TaWN [P31m], C substituting for N (site 2 of 2), 1 in 9 by HSE06 -> density of states within about 0.4 eV of the Fermi level 0.348 states/eV per atom
V2TiMoS8 [Pmm2, no. 25] by r²SCAN+D3(BJ) -> density of states within about 0.4 eV of the Fermi level 0.376 states/eV per atom, spin polarisation near the Fermi level 21.93 %, largest spin moment on one atom 0.886 μB
TiNbWRu [Pmmm, no. 47], neutral antisite Ru on the W sublattice, 32-atom cell by LDA -> density of states within about 0.4 eV of the Fermi level 0.576 states/eV per atom
Ca3Ir4Si4 [I-42m], Ag substituting for Ir, 1 in 12 by optB88-vdW -> density of states within about 0.4 eV of the Fermi level 0.325 states/eV per atom
ZrNbCAs [P-3m1, no. 164], neutral antisite As on the C sublattice (next to 6 Nb), 32-atom cell by HISS -> density of states within about 0.4 eV of the Fermi level 0.211 states/eV per atom
Mg3Pd12Al [P4/mmm, no. 123] by r²SCAN+SOC -> density of states within about 0.4 eV of the Fermi level 0.787 states/eV per atom
NbWMo2Si8 [I4/mmm, no. 139], neutral antisite W on the Mo sublattice, 24-atom cell by HSE06 -> density of states within about 0.4 eV of the Fermi level 0.183 states/eV per atom
ScFe8Al3 [P3m1, no. 156], neutral antisite Sc on the Al sublattice (next to 3 Al, 12 Fe and 1 Sc), 36-atom cell by r2SCAN -> density of states within about 0.4 eV of the Fermi level 0.675 states/eV per atom, spin polarisation near the Fermi level -31.10 %, net spin moment of the cell 52.79 μB, largest spin moment on one atom 2.511 μB
TiCo2Pt [P4/mmm, no. 123], neutral antisite Co on the Pt sublattice, 32-atom cell by SOGGA -> density of states within about 0.4 eV of the Fermi level 1.008 states/eV per atom, spin polarisation near the Fermi level -47.18 %, net spin moment of the cell 13.87 μB, largest spin moment on one atom 1.143 μB
In6AsSb5 [Amm2, no. 38], neutral vacancy on the Sb sublattice (next to 6 In and 2 Sb), 24-atom cell by r2SCAN (remark: doubtful: it relaxed to a cell whose proportions differ from the given one's by over 8%) -> density of states within about 0.4 eV of the Fermi level 0.384 states/eV per atom
MgAu6 [P4/mmm, no. 123], In substitutional on Au (8-fold site), 1 in 24 by HSE06 -> density of states within about 0.4 eV of the Fermi level 0.255 states/eV per atom
LaAg2Si2 [I4/mmm, no. 139], As substitutional on Si, 1 in 10 by HISS -> density of states within about 0.4 eV of the Fermi level 0.176 states/eV per atom
MoP [P3m1], Sr substituting for Mo, 1 in 18 by HSE06 -> density of states within about 0.4 eV of the Fermi level 0.317 states/eV per atom
ordered ZrPtGa0.5Al0.5 [P-6m2, no. 187] by LDA -> density of states within about 0.4 eV of the Fermi level 0.675 states/eV per atom
dihafnium silicide [I4/mcm, no. 140], W substitutional on Si, 1 in 8 by PBEsol -> density of states within about 0.4 eV of the Fermi level 0.659 states/eV per atom
Ca2Au4AgAl3 [C222, no. 21], Hg substitutional on Al (5-fold site), 1 in 9 by r²SCAN+rVV10 -> density of states within about 0.4 eV of the Fermi level 0.392 states/eV per atom
Hf2Zr2NbN5 [C2, no. 5] by vdW-DF2 -> density of states within about 0.4 eV of the Fermi level 0.367 states/eV per atom
La2TiIr3Si4 [P-4m2, no. 115], neutral H interstitial, 30-atom cell by r²SCAN+SOC -> density of states within about 0.4 eV of the Fermi level 0.561 states/eV per atom
Hf2TiSe4Te2, ultrathin sheet by HSE06 (remark: doubtful) -> density of states within about 0.4 eV of the Fermi level 0.120 states/eV per atom
BaPd3Ga4 [P4/mmm] by r2SCAN -> density of states within about 0.4 eV of the Fermi level 0.423 states/eV per atom
YNiIn2 [Cmcm, no. 63] by PBEsol -> density of states within about 0.4 eV of the Fermi level 0.483 states/eV per atom, shear modulus (Hill average) 45.24 GPa, Young's modulus (Hill average) 116.6 GPa, Poisson's ratio (Hill average) 0.288, longitudinal speed of sound in a polycrystal 4.412 km/s, transverse speed of sound in a polycrystal 2.406 km/s
Ta3WS7Se [Cm], neutral Ta vacancy (site 3 of 3), 36-atom cell by HSE06 -> density of states within about 0.4 eV of the Fermi level 0.424 states/eV per atom
Pd6SnBi2 [Cm, no. 8], As substitutional on Sn, 1 in 4 by HSE06 -> density of states within about 0.4 eV of the Fermi level 0.266 states/eV per atom
TaSn3S4Se4 [P2/m, no. 10] by SOGGA -> density of states within about 0.4 eV of the Fermi level 0.180 states/eV per atom